Calculated properties

r2SCAN predicts that HfPtAl (space group P-62m) has a density of states within about 0.2 eV of the Fermi level of 0.360 states/eV per atom.

LDA predicts that the (010) surface plane of Cd4ZnSeTe4 (space group Cm, #8) (film 6.7 angstroms in thickness) (remark: doubtful: it includes the strain energy of another functional's geometry) has a surface energy of 0.4 J/m2.